First-principles data

| formula | symmetry | case | method | remark | result |
|---|---|---|---|---|---|
| Cu2ZrTeSe2 | C2/m | conduction electrons | r2SCAN + SOC | The undoped crystal's own electrons and holes change the coefficient by 10 μV/K or more up to 10¹⁸ per cm³ at 300 K, up to 10¹⁹ at 600 K and up to 10²⁰ at 900 K, and the second set's often at heavier doping and lower temperature too. Those values, of which some even have their sign reversed, hang on the gap, and on giving electrons and holes the same relaxation time. r2SCAN usually makes a gap too narrow. HSE06 gives these bands a gap of 0.57 eV | maximum PF/τ at 300 K 5.9 ×10¹⁰ W/(m K² s); maximum PF/τ at 600 K 15 ×10¹⁰ W/(m K² s); maximum PF/τ at 900 K 19 ×10¹⁰ W/(m K² s) |
| LaY3Sc4O12 | Pm | mobile holes (h⁺) | HSE06 + SOC | - | maximum PF/τ at 300 K 8.2 ×10¹⁰ W/(m K² s); maximum PF/τ at 600 K 16 ×10¹⁰ W/(m K² s); maximum PF/τ at 900 K 19 ×10¹⁰ W/(m K² s) |
| Ge5Si11 | P1 | mobile holes (h⁺) | r2SCAN + SOC | The undoped crystal's own electrons and holes change the coefficient by 10 μV/K or more up to 10¹⁹ per cm³ at 900 K, and the second set's often at heavier doping and lower temperature too. Those values hang on the gap, and on giving electrons and holes the same relaxation time. r2SCAN usually makes a gap too narrow. HSE06 gives these bands a gap of 1.03 eV | maximum S²σ/τ at 300 K for abs(S) ≥ 100 μV/K 12 ×10¹⁰ W/(m K² s) |
| LaYO2 | R-3m | electrons | r2SCAN + SOC | The undoped crystal's own electrons and holes change the coefficient by 10 μV/K or more up to 10²⁰ per cm³ at 300 K, up to 10²¹ at 600 K and up to 10²¹ at 900 K, and the second set's often at heavier doping and lower temperature too. Those values hang on the overlap, and on giving electrons and holes the same relaxation time. r2SCAN can close a real gap. HSE06 gives these bands no gap | maximum PF/τ at 300 K 14 ×10¹⁰ W/(m K² s); maximum PF/τ at 600 K 29 ×10¹⁰ W/(m K² s); maximum PF/τ at 900 K 27 ×10¹⁰ W/(m K² s) |